DFT results

compound & case & theory & remark & result \\
\hline
SiOCH model surface of methylated a-SiO$_{2}$ (2.8 Si-CH$_{3}$/nm², 1.4 OH/nm²) & reaction C3H9Si* + HNMe2 → C5H15NSi + H* (HNMe2 = dimethylamine) at a full inhibitor layer of (dimethylamino)trimethylsilane (bound by SiMe3(NMe2) + H* → SiC3H9* + C2H7N; 0.7 per nm²), 1.45 nm² of surface per supercell & r2SCAN+rVV10 & one patch of a glass that a learned potential made; the slab may have a lower form & d$_{TS}$(Si–N) of the bond formed in the reaction 1.90 Å; d$_{TS}$(H–O) of the bond formed in the reaction 1.62 Å; N–H separation at the saddle point for the bond that breaks 1.05 Å; Si–O separation at the saddle point for the bond that breaks 2.38 Å; lower bound on the magnitude of the imaginary vibrational frequency at the transition state 94 1/cm; ΔZPE‡ relative to the separated reactants 0.08 eV \\
O-terminated TiN(111) (a complete O layer on the sites of the next N layer, H on a third of the O) carrying the product of O-H* + MoO$_{2}$Br$_{2}$ → O-MoO$_{2}$Br* + HBr & reaction MoO2Br* + H2 → MoHOBr(OH)*, 0.93 nm² of surface per supercell & rev-vdW-DF2//r2SCAN+rVV10 & not checked against measurements; a higher saddle may lie on the way; other bonds change too; the reference surface relaxed to a lower form & activation barrier relative to the adsorbed state 1.34 eV; ΔE$_{TS}$ (vs. separated reactants) 1.27 eV \\
amorphous HfO$_{2}$ surface with an OH density of 6.7 nm⁻² & reaction O-H* + InCp → O-In* + CpH (InCp = (cyclopentadienyl)indium), cell footprint 1.19 nm², gas pressure set to 10 Pa & transition-state theory on ωB97M-V//r2SCAN+rVV10 & r2SCAN+rVV10 missed its lab check on sticking probabilities; one patch of a glass that a learned potential made & activation energy of the reaction from the adsorbed state, from the local Arrhenius slope at 250 °C 0.98 eV; log10[k(250 °C)/s⁻¹] for the adsorbed precursor state reacting 2.5; log10 of the backward rate constant (s⁻¹) at 250 °C 5.4; log10 γ (γ = reaction probability per collision) at 250 °C -5.2 \\
pristine Cu(100) & MoCl5 adsorbed, cell footprint 1.01 nm², gas pressure set to 10 Pa & transition-state theory on r2SCAN+rVV10 & - & log₁₀ of the equilibrium fractional surface coverage of the undissociated molecule at 250 °C, reactions excluded 0.0 \\
pristine W(110) & reaction HfCp(NMe2)3 → C11H22HfN3* + H* (by C-H scission; HfCp(NMe2)3 = (cyclopentadienyl)tris(dimethylamido)hafnium) at a full inhibitor layer of aniline (bound by aniline → C6H6N* + ½ H2; 2.7 per nm²), less one molecule per cell,, 1.48 nm² of surface per supercell & optB88-vdW//r2SCAN+rVV10 & not checked against measurements; an unconfirmed saddle; its electronic state is in doubt & activation barrier relative to the adsorbed state 0.52 eV \\
pristine Ru(0001) & reaction Ni(dmap)2 → C10H23N2NiO2* + H* (by C-H scission; Ni(dmap)2 = bis(1-dimethylamino-2-propoxo)nickel), cell footprint 1.57 nm², gas pressure set to 10 Pa & transition-state theory on rev-vdW-DF2//r2SCAN+rVV10 & this method missed its lab check on sticking probabilities; its electronic state is in doubt; with estimated vibrations & log10 of the backward rate constant (s⁻¹) at 250 °C 1.4; log10 γ (γ = reaction probability per collision) at 250 °C 0.0 \\